When the (211) surface of Ba4GeAs4 (space group P-43n) is calculated with r2SCAN+rVV10, the surface energy is 0.79 J/m2.

When the (101) surface of ScCoGe (space group Pnma) is calculated with DFT-r2SCAN (remark: on (101), with the saddle 0.73 eV below the gas), the r²SCAN barrier height Eb for dissociative chemisorption of gaseous H2O is 0.00 eV.

When B12Na2Ni2O21 (space group C2/c, #15) is calculated with DFT-r2SCAN, the net magnetic moment μ is 0.00 μB/atom.

We ran DFT-r2SCAN on the (10-1) surface of Co19Si8B4 (space group C2) and found that its surface energy is 2.31 J/m2.

Experimentally, InPO4 (Cmcm) has a band gap of 4.5 eV (orthorhombic). We ran DFT-HSE06 on CrVO4-type indium phosphate (space group Cmcm, #63) and found that its calculated VBM–CBM gap is 4.47 eV.

We ran DFT-r2SCAN on the (1 1 0) surface of GeIn2Li2Se6 (space group Cc, #9) (remark: perhaps lowered by a distortion) and found that its surface energy is 0.32 J/m2.

When Sc6GeS3 (space group C2/m) is calculated with DFT-r2SCAN, the G is 47 GPa and the tensile modulus is 118 GPa.

When the (0 1 0) surface of HfSnTe4 (space group Cmc21, #36) (against: InP) is calculated with band alignment in G0W0 (on r2SCAN's bands), the quasiparticle ionisation energy (IE) from G_0W_0 is 5.02 eV, the EA (G0W0) is 4.32 eV, the G0W0 conduction band offset relative to InP is 0.22 eV, the Ev(InP) − Ev at the G0W0 level is -0.96 eV and the limiting band-offset barrier for carriers from InP (G₀W₀) is -0.96 eV.